When acac(ads) → CH3CCHC(CH3)O(ads) + O(ads) on Al-terminated NiAl(100) (acac: acetylacetonate) is calculated with harmonic transition-state theory on RPBE//rev-vdW-DF2, the log10 of the forward rate constant in s⁻¹ (200 °C) is 10.9, the log10 of the forward rate constant in s⁻¹ (300 °C) is 11.3, the log10 of the forward rate constant in s⁻¹ (400 °C) is 11.6 and the log10 of the backward rate constant in s⁻¹ (300 °C, per site at unit coverages) is -0.8.